DFT results

With RPBE-D3(0) on r2SCAN+rVV10 geometries, we obtain for one H2O molecule on free-standing monolayer 1H-MoS2 with two S vacancies, one in each face and as close as they can be (remark: r2SCAN+rVV10 missed its lab check on the few such cases measured; one such state, which may not be the lowest) an energy relative to the free gas (dissociated and chemisorbed) of -1.24 eV.

Calculations on an individual HF molecule on an unsupported, one-atom-thick h-BN membrane perforated by removing one six-atom ring, with each of the 6 rim atoms bonded to one hydrogen atom with HSE06-D3(BJ) on r2SCAN+rVV10 geometries (remark: r2SCAN+rVV10 missed its lab check on the few such cases measured; partly strain, at r2SCAN+rVV10's lattice constant) yield an energy at the top of the permeation barrier, measured from the gas-phase level of 0.66 eV and an energy barrier Eb for crossing the membrane from the physisorption well of 0.91 eV.

With rev-vdW-DF2 on r2SCAN+rVV10 geometries, we obtain for a single HCl molecule on a suspended graphene membrane with a nanopore left by one missing six-membered ring and 6 nitrogen atoms replacing the rim carbons (remark: r2SCAN+rVV10 missed its lab check on the few such cases measured; partly strain, at r2SCAN+rVV10's lattice constant) an energy at the top of the permeation barrier, measured from the gas-phase level of 0.67 eV and an energy barrier Eb for crossing the membrane from the physisorption well of 1.15 eV.

With r2SCAN+rVV10, we obtain for a free-standing h-BN monolayer with one N vacancy and one Ne atom on its surface (the relaxed defect's two sides differ, and one is called the upper) (remark: r2SCAN+rVV10 missed its lab check on the few such cases measured) an energy at the top of the permeation barrier, measured from the gas-phase level of 6.01 eV, an adsorption energy (in its physisorption well on the upper side, negative if bound) of -0.061 eV and a barrier to pass through the sheet from its physisorption well on the upper side of 6.07 eV.

Calculations on one Ne atom on free-standing graphene with a six-atom hole (one ring) whose 6 rim atoms each carry one H with HSE06-D3(BJ) on r2SCAN+rVV10 geometries (remark: r2SCAN+rVV10 missed its lab check on the few such cases measured; partly strain, at r2SCAN+rVV10's lattice constant) yield an energy at the top of the permeation barrier, measured from the gas-phase level of 0.88 eV and an energy barrier Eb for crossing the membrane from the physisorption well of 0.92 eV.